MgLu3Rh3Cu2 (space group Amm2), -1.6% biaxial strain in the (001) plane
functional: PBEsol
N(E) within ~0.2 eV of EF: 0.413 states/eV per atom
strain energy: 4.574 meV/atom
direction-averaged in-plane stress σip (positive for tension): -2.641 GPa

SnMgBr6 (space group R-3)
functional: SevenNet-0 (machine-learned potential)
single-crystal elastic constant C44: 12.68 GPa
Poisson's ratio (Voigt–Reuss–Hill average): 0.247
longitudinal wave speed cL in a polycrystal: 2.869 km/s
isotropic aggregate VS: 1.661 km/s
ΘD (elastic): 175.1 K

Y2LaCaTe4 (space group Cmmm)
functional: PBEsol
N(E) within ~0.4 eV of EF: 0.547 states/eV per atom
relative energy vs. P2/m ordering: 19.25 meV/atom

CuNaI6 (space group P-1)
functional: PET-OMAD-S (machine-learned potential)
formation enthalpy: -0.5 eV/atom